First-principles data

According to B2GP-PLYP-D3(BJ)//ωB97X-D3(BJ), the gas-phase dissociation Ga(CH2SiMe3)Cl2 → Ga(CH2SiMe3)Cl + Cl (remark: not checked against measurements) has a dissociation energy at 0 K of 4.35 eV.
According to harmonic transition-state theory on RPBE//rev-vdW-DF2, the reaction Rh(EtCp)(cod)* → Rh(cyclo[CCH2CH2CHCHCH2CH2CH])(EtCp)* + H* on Rh(211) (cod: 1,5-cyclooctadiene) has a log10 of the reverse rate constant in s⁻¹ at 300 °C, per site at unit coverages of -3.7 and a log10 of the reaction probability per incident gas molecule at 300 °C of -12.5.
At the B2GP-PLYP-D3(BJ)//ωB97X-D3(BJ) level, gaseous Mo(CO)(NH3) (name: ammine(carbonyl)molybdenum) shows a triplet–quintet electronic energy gap, E(triplet) − E(quintet) of 0.12 eV.
According to ωB97M-V//r2SCAN+rVV10, the reaction Hf* + 4 F* + 3 SiCl4(g) → Hf vacancy + HfFCl3(g) + 3 SiFCl3(g) at a top Hf atom (originally bonded to 6 F) on (100) facet of HfF₄ (1.52 nm^2 surface supercell) (remark: r2SCAN+rVV10 missed its lab check on which materials etch) has a net reaction energy per atom removed of 2.68 eV.
At the PBEsol level, rocksalt-structured Al₀.₆₇Sc₀.₃₃N with 8.33% of its cation sites taken by Mg and 8.33% by Hf (unstressed, disorder represented by a single Al₂₄Sc₁₆Hf₄Mg₄N₄₈ quasirandom cell) (remark: not checked against measurements) shows an a-axis lattice parameter of 4.281 Å.
According to PBEsol ΔSCF on r2SCAN+rVV10 geometries, a Ga atom (in ClGa; bonded to Cl, and to 2 Ru of the surface) of reacted GaCl3 (split into ClGa (on Ru) and 2 × Cl (on Al and Ru)) on clean (110)-oriented RuAl surface (areal coverage of 1.00 per square nanometer) (remark: its lab check passed, but had no case like this; its calibration, in a metal, may not carry over; other products may be lower) has a binding energy of the Ga 2p3/2 photoemission line (zero at the Fermi level, calibrated using one measured line) of 1116.43 eV.
According to r²SCAN, an O atom (bonded to 1 In and 3 Zn; 2.70 Å from the defect) at interstitial H (charge -1; as a hydroxyl; nearest metals Zn at 2.5 Å, In at 2.5 Å, Zn at 2.6 Å, Zn at 2.6 Å and In at 2.7 Å) in amorphous InGaZnO_x (In/Ga/Zn molar ratio 1/1/4) (remark: such values missed their lab check; a learned potential made the glass; it may ionize in a larger cell; metals trap two of the electrons, and in HSE06 such forms are almost never as stable as charge +1; includes a lasting rearrangement of the glass) has a ¹⁷O C_Q of -1.74 MHz and an asymmetry ηQ of the quadrupole coupling tensor of 0.64.
At the r²SCAN level, a Zn atom (bonded to 4 O; 2.10 Å from the defect) at an O vacancy holding one H (charge +1; as H on metal; the missing O was bonded to 1 In, 1 Ga and 1 Zn; nearest metals Ga at 1.8 Å, Zn at 2.1 Å, In at 2.4 Å, Zn at 3.0 Å and Ga at 3.5 Å) in amorphous InGaZnO₄ (remark: not checked against measurements; a learned potential made the glass; includes a lasting rearrangement of the glass; without the cell's charged background, about 0.2 eV higher per unit of positive charge; with the core hole its sign may differ) shows an initial-state contribution to the Zn 1s binding energy shift from the average over Zn atoms in the defect-free film of 0.10 eV and an initial-state contribution to the Zn 1s binding energy shift, referenced to the same atom with no defect present of 0.30 eV.
According to r2SCAN+rVV10, a rutile-type TiO₂–GeO₂ superlattice with (001) interfaces (alternating 2 and 1 cation layers, zero stress, space group P21/c, ideal rutile axes with a ≤ b) (remark: not checked against measurements) has a cell length a of 4.524 Å, a lattice parameter b of 4.524 Å, a length of lattice vector c of 2.935 Å and a volume per formula unit of 30.03 Å^3.
According to r2SCAN molecular dynamics, one impact of a neutral 35 eV Ar atom on fluorinated (-111) surface of monoclinic HfO₂ with 18.3 fluorine atoms per square nanometer (incident along the normal, aimed at a point 0.1 Å from the highest Hf atom, on a line that passes 0.54 Å from F 1.8 Å above the top and 0.10 Å from Hf at the top, slab at 0 K, depths below the host's highest atom, negative above it) (remark: one trajectory, not a mean) has a slab kinetic energy at 36 fs of 15.24 eV, a slab kinetic energy at 49.5 fs of 18.82 eV, a slab kinetic energy at 78.9 fs of 12.88 eV, a slab kinetic energy at 106.6 fs of 9.40 eV, a slab kinetic energy at 146.3 fs of 8.88 eV and a slab kinetic energy at 172.2 fs of 9.61 eV.
According to optB88-vdW//r2SCAN+rVV10, the reaction O-H* + Si(OH)(OtBu)3 → O-Si(OH)(OtBu)2* + tBuOH (Si(OH)(OtBu)3 = tris(tert-butoxy)(hydroxy)silane) on methylated amorphous SiO₂ with 2.8 Si-CH₃/nm² and 1.4 OH/nm² (model of SiOCH) (simulation cell cross-section 1.45 nm²) (remark: not checked against measurements; one patch of a glass that a learned potential made; the slab may have a lower form) has an E(adsorbed products) − E(separated reactants) of -1.44 eV, a reaction energy to the fully separated products, referenced to the separated reactants of -0.69 eV, a reaction energy from the separated reactants to the separated products, with the surface annealed of -0.88 eV and a desorption energy of the gaseous by-product of 0.75 eV.
According to transition-state theory on HSE06-D3(BJ)//r2SCAN+rVV10, MoO2Cl2 adsorbed on a full inhibitor layer of methanethiol (bound by MeSH + OH* → CH3S* + H2O; 4.5 per nm²) on a-Al₂O₃ slab with 7.2 surface OH per nm² (surface cell area 1.11 nm², p = 10 Pa) (remark: not checked against measurements; one patch of a glass that a learned potential made; the slab has a lower form; with estimated vibrations) has a common logarithm of the fraction of sites occupied by the intact molecule at equilibrium at 400 °C, disregarding reactions of -3.7.
According to harmonic transition-state theory on optB88-vdW//rev-vdW-DF2, the dissociation of adsorbed SiHCl into adsorbed SiCl and H on the Ni/Si-terminated NiSi(111) surface (remark: the same calculation in rev-vdW-DF2 missed its lab check on barriers; the saddle is mainly another motion than the bond's breaking) has a log10 of the rate constant of the forward reaction in s⁻¹ at 200 °C of 9.2, a log10 of the rate constant of the forward reaction in s⁻¹ at 300 °C of 9.8, a log10 of the rate constant of the forward reaction in s⁻¹ at 400 °C of 10.2 and a log10 of the reverse rate constant in s⁻¹ at 300 °C, per site at unit coverages of 3.5.
At the DD-RSH-CAM level, Ag_{In} in ZB indium phosphide (remark: may be too deep) shows a zero-phonon energy for electron capture at a centre of charge -1 of 0.66 eV, a lattice relaxation energy for electron capture by the -1 charge state of 0.14 eV, a ⟨ħω⟩ (e⁻ capture, initial q = -1) of 26 meV, a lower bound to the Huang-Rhys S factor for electron capture at a centre in charge state -1 of 5.4, a classical NMP barrier (e⁻ capture, initial charge state -1) of 0.49 eV and a photoluminescence peak energy for radiative recombination of a conduction-band electron with the defect in charge state -1 of 0.52 eV.
At the ωB97M-V/SMD//B3LYP-D4 level, the second intermediate in the aqueous cleavage of the Ti-O bond of Ti(OH)2F-OTi(OH)3 (a cluster model of TiO2) by HF with H3O⁺ (3 further explicit waters, etchant at 1 mol/L, its parts already together, a path on which the metal first binds the new group; at this point: with the bond whole and a new group other than water on the metal) shows a Wiberg index of the scissile Ti–O bond to the leaving group of 0.40, an intrinsic atomic orbital (IAO) charge on the Ti center of 1.58 e and a q_IAO(leaving O) of -0.78 e.
According to rev-vdW-DF2, HN(CH₃)₂ on the Si-terminated C49-TiSi₂(021) surface (a < c < b) has a minimum adsorbate–surface N–Si distance of 2.06 Å and a length of the C–N bond in the adsorbed state of 1.48 Å.
According to RPBE on rescaled r2SCAN geometries, the substitutional-interstitial Al-C pair (Al on the Cu site) in copper (Fm-3m) (cell with 108 lattice sites, defect–defect distance 4.04 Å, 1 bridging host atom, C 6-fold coordinated to Cu) (remark: not checked against measurements; may not be converged with the k-mesh) has a binding energy Eb (positive values indicate an attractive interaction) of 0.021 eV.
According to rev-vdW-DF2, an adlayer of acac on Al/Co-terminated CoAl(110) (0.91 nm² cell, acac: acetylacetonate) (remark: not checked against measurements; the surface itself rearranges) has a mean formation energy per adsorbate at 3.3 per nm², referenced to CH₄(g), H₂O(g) and H₂(g) of 3.81 eV.
According to r2SCAN+rVV10//rev-vdW-DF2, the dissociation of adsorbed Ta(C₂H₄)Cl₄ into adsorbed TaCl₄ and C₂H₄ on the Al-terminated Al₃Ta(110) surface (remark: this method puts whole depositions too far uphill; the program warned about an electronic state) has a ΔE of reaction with adsorbates at infinite separation of -0.29 eV.
According to transition-state theory on rev-vdW-DF2//r2SCAN+rVV10, the reaction N-H* + MoCl5 → N-MoCl4* + HCl at a full inhibitor layer of pinacolborane (bound by HBpin + H* → BC6H12O2* + H2; 1.7 per nm²), less one molecule per cell, on amorphous Si3N4 with 4.3 NH2 and 4.3 NH per nm² (1.16 nm² cell, gas at 10 Pa) (remark: not checked against measurements; its edge-sharing tetrahedra may be unusually reactive; one patch of a glass that a learned potential made; the slab has a lower form; with estimated vibrations) has a log10 of the site-normalised net rate (s⁻¹) at 250 °C, parallel reactions not considered of 4.1, a log10 of the site-normalised net rate (s⁻¹) at 400 °C, parallel reactions not considered of 3.3 and a log10 of the site-normalised net rate (s⁻¹) at 550 °C, parallel reactions not considered of 2.3.
At the rev-vdW-DF2 level, the reaction Ir(Cp)* → Ir* + (Cp)* on Al/Ir-terminated IrAl(110) (remark: this method missed its lab check; DFT didn't follow the whole path) shows an activation energy from the adsorbed reactant of 1.54 eV.
At the HSE06 on r2SCAN+rVV10 geometries level, monolayer NbOBr₂ in the NbOI₂ structure (at +4% strain along the halogen-bridged axis with the other axis held, relaxed from a polar start) (remark: not checked against measurements) shows a valence band maximum relative to the vacuum above (at X) of -6.311 eV and an Y-point conduction-band minimum (CBM) measured from the upper-surface vacuum level of -4.628 eV.
At the rev-vdW-DF2 level, Al(iPr-amd)(CH₃)₂(ads) on NiAl(110) (Al/Ni surface plane) (iPr-amd: N,N'-diisopropylacetamidinate) shows a longest Al–C bond in the adsorbed species of 2.37 Å, a d_max(C-C) within the adsorbate of 1.53 Å, a length of the Al–N bond in the adsorbed state of 1.95 Å and a longest C–N bond in the adsorbed species of 1.46 Å.
At the RPBE//rev-vdW-DF2 level, the reaction CH₃C(CH₂)N* + O* → CH₃C(CH)N* + OH* on the W(110) surface (remark: not checked against measurements) shows a ΔE of reaction with adsorbates at infinite separation of 0.75 eV.
At the r2SCAN-D4//ωB97X-D3(BJ) level, the gas-phase dissociative ionization e⁻ + WCl3 → WCl2⁺ + Cl + 2 e⁻ (remark: not checked against measurements) shows a thermodynamic threshold (T = 0 K) of 12.44 eV.
At the HSE06 on r2SCAN geometries level, a Zn atom (bonded to 4 O; 2.74 Å from the defect) at interstitial H (charge +1; as a hydroxyl; nearest metals Zn at 2.4 Å, Zn at 2.4 Å, Zn at 2.6 Å, Zn at 2.7 Å and Zn at 2.7 Å) in amorphous indium zinc oxide with an atomic In:Zn ratio of 1:5 (remark: such values missed their lab check; a learned potential made the glass) shows a ⁶⁷Zn NMR quadrupolar coupling parameter C_Q of 28.5 MHz.
At the r2SCAN ΔSCF on r2SCAN+rVV10 geometries level, a Cl atom (bonded to Si; Cl-Si 2.08 Å; one of 4 alike) of intact adsorbed Si2Cl6 on bare Si(100) in the p(2×2) buckled-dimer reconstruction (areal coverage of 0.85 per square nanometer) (remark: its lab check passed, but had no case like this; at best metastable, as a reacted form is lower) shows a binding energy Eb of the chlorine 2p3/2 level with respect to the vacuum level of the surface without adsorbates (calibrated to one measured line) of 204.30 eV.
At the LC-ωPBE-D3(BJ)/SMD//B3LYP-D4 level, the aqueous cleavage of the Ge-Si bond of Ge(OSiH3)(SiH3)2-SiH3 (a cluster model of SiGe under its native oxide) by water (pure water, 3 explicit water molecules added, direct reaction, no adduct formed) (remark: this method missed its lab check) shows a ΔGRC relative to isolated reactants (T = 25 °C) of 20.8 kJ/mol, a free-energy barrier from the separated reactants for Ge–O bond formation and Ge–Si bond cleavage with hydrogen transfer at 25 °C of 173.3 kJ/mol and a ΔG of the product complex vs. separated reactants (25 °C) of 5.9 kJ/mol.
According to r²SCAN, H_i near the amorphous SiO₂/amorphous InGaZnO₄ interface, model 2 (on the a-InGaZnO₄ side, 3.5 Å from interface 2, bonds: 1 O at charge +1, 1 Ga and 1 In at charge -1) (remark: one site in one model; one charge is only metastable; a charge may be bound only by the small cell; its depth differs with its charge; the same calculation in HSE06 missed its lab check) has a trap energy ET − EV for the +1/0 transition, with respect to the a-InGaZnO₄ valence band of 5.07 eV.
At the r²SCAN level, wurtzite AlN containing 33.3 at.% gadolinium relative to total cations ((0001)-oriented film at +2% epitaxial strain, biaxial, one Al₃₂Gd₁₆N₄₈ special quasirandom structure, uniform switching through the hexagonal layered (h-BN-type) phase) shows a ½ΔP on switching, c-axis component of 97.8 μC cm⁻².
At the rev-vdW-DF2 level, Sc-for-Mo substitution in a freestanding 2H-phase MoSe₂ monolayer (remark: such values missed their lab check) shows a (2-/-) double acceptor level above the valence band of 1.47 eV, a (2-/-) double acceptor level below the conduction band of 0.02 eV and a (-1/-2) charge transition level relative to the vacuum level of -4.06 eV.
According to LDA, wurtzite GaN alloyed with Ca and Sn at 8.33% and 8.33% of the cation sites, respectively (unstressed, disorder represented by a single Ga₄₀Ca₄Sn₄N₄₈ quasirandom cell) (remark: not checked against measurements) has a longitudinal acoustic velocity along c (open circuit) of 7.42 km/s.